- NbVGe2Sb2 (No. 99), Sc_Nb, 1/4 substitution: MS-PBEl density of states within about 0.4 eV of the Fermi level 0.344 states/eV per atom
- SrSn<sub>2</sub>Te<sub>3</sub> (C2/m, No. 12), (010) facet, 6.8-Å-thick slab: HISS (remark: doubtful: it includes the strain energy of another functional's geometry) surface energy 0.58 J/m²
- SrAgBi (P4/nmm): HSE03 theoretical band gap 0.00 eV
- Hf3PtSe8 (P-3m1), neutral Hf interstitial, 36-atom cell, from the pure elements: rev-vdW-DF2 (remark: doubtful: it includes the strain energy of another functional's geometry) defect formation energy -0.51 eV
- VIrO<sub>5</sub> (C2/c, No. 15): r2SCAN density of states within about 0.4 eV of the Fermi level 0.412 states/eV per atom
- IrSn<sub>2</sub> (Fm-3m, No. 225), Ag-for-Sn substitution (Ag<sub>Sn</sub>), sublattice concentration 1/16: r2SCAN lattice constant a 6.356 Å, mean distance from the doped site to its 4 nearest neighbours 2.840 Å, change in volume per atom -0.255 %
- calcium peroxide (CaO<sub>2</sub>) (Immm, No. 71), (001) facet, 13.7-Å-thick slab: PBEsol surface energy 0.75 J/m²
- Ga3Al2As5 (I-4m2), (100) surface, 6.0 Å film: TM ionization potential 5.21 eV
- Rb4Cl3Br (I4/mmm), K substituting for Rb (next to 2 Br and 4 Cl), 1 in 16: HSE06 theoretical widest gap near the Fermi level 5.817 eV, theoretical gap between filled and empty levels 5.817 eV
- BaAg2Al2 (P4/nmm), neutral Al-on-Ag antisite (5-fold site), 30-atom cell, from the pure elements: vdW-DF-C09 (remark: doubtful: it includes the strain energy of another functional's geometry) defect formation energy -0.23 eV
- Nb2Mo3Si10 (Fmmm), (010) surface, 8.0 Å film: r2SCAN+SOC density of states within about 0.2 eV of the Fermi level 0.427 states/eV per atom
- HfMoSi (P-62m, No. 189), (10-10) facet, 6.1-Å-thick slab: HSEsol work function 4.10 eV
- TaRhCuNi<sub>3</sub> (R3m, No. 160): r2SCAN bulk modulus 247 GPa
- MnRh5In4 (P4/mmm), (110) surface, 6.7 Å film: HSE06 theoretical band gap 0.00 eV
- rock-salt tin telluride (Fm-3m, No. 225), W-for-Sn substitution (W<sub>Sn</sub>), sublattice concentration 1/16: r2SCAN0 (remark: doubtful: the moment doesn't fit the electron count, so bands are partly filled on this k-mesh) theoretical gap between filled and empty levels 0.000 eV, net spin moment of the cell 3.75 μB, largest spin moment on one atom 2.512 μB
- MgHgZnCdS<sub>4</sub> (Pm, No. 6): MACE-MPA-0 (machine-learned potential) energy of formation -0.74 eV per atom
- Pt<sub>7</sub>Ag<sub>6</sub> (R-3m, No. 166), (10-11) facet, 9.0-Å-thick slab: HSE06 (remark: doubtful: it includes the strain energy of another functional's geometry) surface energy 1.22 J/m²
- Mn5Si3-type Zr<sub>5</sub>Si<sub>3</sub>, Ir-for-Zr substitution (Ir<sub>Zr</sub>) (8-fold site), sublattice concentration 1/20: PBEsol density of states within about 0.4 eV of the Fermi level 0.599 states/eV per atom
- YPtPdIn (F-43m, No. 216), (110) facet, 7.1-Å-thick slab: HSE06 density of states within about 0.2 eV of the Fermi level 0.494 states/eV per atom
- Mn<sub>2</sub>Fe<sub>2</sub>Co (Fmmm, No. 69), (010) facet, 7.9-Å-thick slab: PBEsol surface energy 2.90 J/m²
- AuGaS<sub>2</sub> (R-3m, No. 166): r2SCAN mean electron mass 0.27 electron masses
- V<sub>2</sub>GaC (P6<sub>3</sub>/mmc, No. 194): HSE06 density of states within about 0.4 eV of the Fermi level 0.405 states/eV per atom
- SrCa<sub>2</sub>Zn<sub>2</sub>Ga<sub>2</sub> (R-3m, No. 166): HSE06 density of states within about 0.2 eV of the Fermi level 0.289 states/eV per atom
- Hf<sub>2</sub>AgCu (P4mm, No. 99), (110) facet, 9.4-Å-thick slab: r2SCAN density of states within about 0.2 eV of the Fermi level 0.595 states/eV per atom
- Nb3B4 (C2/m), In substituting for Nb (7-fold site), 1 in 15: TM density of states within about 0.4 eV of the Fermi level 0.277 states/eV per atom
- MgCd<sub>4</sub>Se<sub>5</sub> (Cm, No. 8), (010) facet, 8.6-Å-thick slab: vdW-DF-cx electron affinity 4.09 eV
- Fe5Al8 (I-43m), Sc substituting for Al (12-fold site), 1 in 16: BEEF-vdW density of states within about 0.4 eV of the Fermi level 0.600 states/eV per atom, spin polarisation near the Fermi level -51.26 %, net spin moment of the cell 15.41 μB, largest spin moment on one atom 1.946 μB
- ZrNb2C3 (Immm), (010) surface, 9.0 Å film: HSE06 density of states within about 0.2 eV of the Fermi level 0.196 states/eV per atom
- Na<sub>2</sub>PdSe<sub>2</sub> (Cmc2<sub>1</sub>, No. 36), (100) facet, 7.4-Å-thick slab: PBEsol ionization potential 3.75 eV
- AgAl<sub>3</sub> (Pmmn, No. 59), (010) facet, 8.0-Å-thick slab: EAM (force field) surface energy 0.96 J/m²
- CdZn<sub>6</sub>Se<sub>7</sub> (R3m, No. 160), neutral vacancy on the Se sublattice (V<sub>Se</sub>) (site 4 of 7), 42-atom supercell: r2SCAN theoretical widest gap near the Fermi level 1.524 eV, theoretical gap between filled and empty levels 1.524 eV
- Zr<sub>5</sub>AlSn<sub>2</sub> (C2/c, No. 15): PBEsol density of states within about 0.4 eV of the Fermi level 0.971 states/eV per atom